DFT results

Formula & System & Theory & Remark & Result \\
\hline
SiH$_2$Cl$_2$* dissociation into SiHCl$_2$* and H* on the Si-terminated (112) surface of tetragonal WSi$_2$ with 12.9 preadsorbed O atoms per nm² & slab area 1.24 × 10⁻¹⁴ cm² per cell & rev-vdW-DF2 & the barrier may be too high, as the path starts above the reactants' lowest state; the surface itself rearranges; the layer rearranges into a higher form than its reference, and a lower one may exist; may include a further rebuilding of the surface & r(Si···H) of the scissile bond in the transition structure 1.66 Å; imaginary frequency of the transition state (magnitude, rigid slab) 174 cm⁻¹; net Bader charge of the adsorbate at the transition state -0.27 e; zero-point energy contribution to the forward activation barrier -0.05 eV \\
elementary step SiH$_2$I$_2$* → SiHI$_2$* + H* on Mo$_3$Si(110) (Si termination) with N(CH$_3$)$_2$ pre-adsorbed at 3.7 per nm² & slab area 1.35 × 10⁻¹⁴ cm² per cell & rev-vdW-DF2 & the layer rearranges into a higher form than its reference, and a lower one may exist; the search may have missed a lower arrangement of the layer & r(Si···H) of the scissile bond in the transition structure 2.07 Å; imaginary frequency of the transition state (magnitude, rigid slab) 391 cm⁻¹; net Bader charge of the adsorbate at the transition state -0.62 e; zero-point energy contribution to the forward activation barrier -0.03 eV \\
elementary step SiH$_4$* + F* ⟶ SiH$_3$* + HF* on F-precovered Mo(321) at 10.8 F per nm² & slab area 1.11 × 10⁻¹⁴ cm² per cell & rev-vdW-DF2 & the layer rearranges into a higher form than its reference, and a lower one may exist & r(Si···H) of the scissile bond in the transition structure 2.11 Å; TS H···F distance (bond formation) 1.26 Å; imaginary frequency of the transition state (magnitude, rigid slab) 1153 cm⁻¹; net Bader charge of the adsorbate at the transition state -0.52 e; zero-point energy contribution to the forward activation barrier -0.09 eV \\
decomposition of adsorbed SiH$_2$F$_2$ to adsorbed SiHF$_2$ and adsorbed H on silicon-terminated HfSi(210) (indexed with b < c < a) & - & rev-vdW-DF2 & - & r(Si···H) of the scissile bond in the transition structure 2.02 Å; imaginary frequency of the transition state (magnitude, rigid slab) 384 cm⁻¹; net Bader charge of the adsorbate at the transition state -0.94 e; zero-point energy contribution to the forward activation barrier -0.09 eV \\